First-principles data

crystal  space group  theory  average volume per atom [Å³ per atom]
W2TiCN2  Cm, No. 8  BEEF-vdW  10.2